Calculated properties

compound	space group	system	theory	result	lab value
Se4SnTi	P2/m, no. 10	arsenic incorporated on the selenium sublattice (As_Se) (next to 1 Sn and 2 Ti), 1 out of 16	r²SCAN+D3(BJ)	a 6.043 angstrom; cell length b 3.786 angstrom; c-axis lattice parameter 6.529 angstrom; average distance from the impurity site to the 3 nearest atoms 2.603 angstrom; relative change in volume per atom 2.964 %	-
GeSi	Imm2, no. 44	sulfur incorporated on the germanium sublattice (S_Ge) (site 1 of 5), 10% S substitution	PBEsol	a 3.890 angstrom; cell length b 3.872 angstrom; c-axis lattice parameter 28.77 angstrom; average distance from the impurity site to the 4 nearest atoms 2.838 angstrom; relative change in volume per atom 1.929 %	-
Al3PAs2	P3m1	-	PBEsol	a 3.970 angstrom; c-axis lattice parameter 9.725 angstrom; calculated density 3.275 g/cm3; average distance from each atom to its closest neighbor 2.414 angstrom; separation of the closest pair of atoms 2.374 angstrom	-
CHfNTi	R3m, no. 160	zirconium incorporated on the hafnium sublattice (Zr_Hf) (next to 6 N), 25% Zr substitution	PBEsol	a 3.134 angstrom; c-axis lattice parameter 30.42 angstrom; average distance from the impurity site to the 6 nearest atoms 2.246 angstrom; relative change in volume per atom 0.439 %	-
ZrTiSe4	P2/m	-	PBE+D3(BJ)	a 5.928 angstrom; cell length b 3.613 angstrom; c-axis lattice parameter 6.265 angstrom	-
Ge5Si3	P-43m, no. 215	gallium incorporated on the silicon sublattice (Ga_Si), 8.33% Ga substitution	PBEsol	a 5.596 angstrom; average distance from the impurity site to the 4 nearest atoms 2.437 angstrom; relative change in volume per atom 0.439 %	-
hcp Rh	-	-	PBE	a 2.726 angstrom; c-axis lattice parameter 4.387 angstrom	-
Se	Pbam	-	PBEsol	a 4.058 angstrom; cell length b 7.853 angstrom; c-axis lattice parameter 2.778 angstrom; calculated density 5.927 g/cm3	Se (phase not stated): density = 4.79 g/cm³ (one of several solid forms)